Computed values

When the hcp Ru(0001) / one sheet of graphene / CsCl-type NiAl(110) junction (listed from the bottom up, matched at 15:18:8 surface cells, strained by up to 2.6%, each crystal's close-packed rows turned from the last one's by 18° then 19°, taking the sheet's zigzag rows) is calculated with rev-vdW-DF2 (remark: the same calculation in r2SCAN missed its lab check; an idealized interface; a lower structure may exist), the work of adhesion (between the lower Ru and the graphene) is 0.53 J/m² and the work of adhesion (between the graphene and the upper NiAl) is 0.47 J/m².

We ran r2SCAN meta-GGA on the Al-terminated θ-CuAl2(110) / 1 atomic plane of rock-salt TiN(001) / Al-terminated θ-CuAl2(110) junction (bottom layer first, near-coincidence cell with 5, 12 and 5 surface unit cells, strain no more than 2.8%, twist angles between neighbouring crystals' close-packed directions θ1 = 16°, θ2 = 16°) (remark: this method missed its lab check; an idealized interface; it has moments that may be an artifact) and found that its interfacial work of adhesion, TiN to upper CuAl2 is 1.32 J/m².